Computed values

AM05 predicts that a Mo substitutional on Bi in kusachiite (Bi2CuO4) (substitution level 1/8) (remark: not the ground state) has a net spin moment of the cell of 1 μB and a largest spin moment on one atom of 0.294 μB.

DFT (LDA) predicts that the (11-20) surface plane of Ag4Al3 (R-3m) (film thickness 5.8 Å) (remark: doubtful) has a density of states within about 0.2 eV of the Fermi level of 0.315 states/eV per atom.